r²SCAN gives Si on Hf's site next to a vacancy of O in monoclinic HfO2 (P21/c) (on the O site with 3 Hf neighbours at a mean 2.08 Å, net spin 1 μB at charge +1 and 0 μB at charge 0, in a metastable form at charge 0) (remark: one charge is never the lowest (negative U)) a mass-weighted displacement ΔQ between the charge states (+1/0) of 3.77 amu^½ Å and a largest displacement of an atom between the charge states (+1/0) of 0.34 Å.